DFT results

| formula | case | method | remark | change in work function on coating [eV] |
|---|---|---|---|---|
| pristine (111) facet of Cu | ordered monolayer of the sulfonic acid C10H5F17O3S (R-SO3H → RSO3* + ½ H2, R = 1H,1H,2H,2H-perfluorodecyl), molecules packed at 3.64 per nm², 2 to a cell | optB88-vdW on rev-vdW-DF2 geometries | this kind of calculation missed its lab check; such changes were mostly too negative; noisy by about 0.05 eV | 0.92 |
| pristine (110) facet of Mo | ordered monolayer of the thiol C12H26S (R-SH → RS* + ½ H2, R = dodecyl), molecules packed at 4.09 per nm², 2 to a cell | optB88-vdW on rev-vdW-DF2 geometries | this kind of calculation missed its lab check; such changes were mostly too negative; noisy by about 0.05 eV | -1.90 |